{"compound": "interstitial H near the interface of HfO2 on GaAs(110)", "system": "1.9 Å into the GaAs from interface 2, the lower (110) face of GaAs against HfO2, bonded to 1 As + 1 Ga at charge +1, bonded to 1 Ga at charge -1", "method": "HSE06", "remark": "one site in one model; shallow levels aren't counted; includes a wider rearrangement of the stack; its depth differs with its charge", "stable charge with the Fermi level at the VBM of GaAs [e]": 1, "stable charge with the Fermi level at the CBM of GaAs [e]": -1}
{"compound": "a Ga dangling bond (backed by two As and one O) with Ge in place of the Ga near the interface of Al2O3 on Ga-terminated GaAs(001)", "system": "0.7 Å into the GaAs from interface 1, the upper cation-terminated (001) face of GaAs against Al2O3", "method": "HSE06", "remark": "one site in one model; shallow levels aren't counted", "stable charge with the Fermi level at the VBM of GaAs [e]": 1, "stable charge with the Fermi level at the CBM of GaAs [e]": 0.00}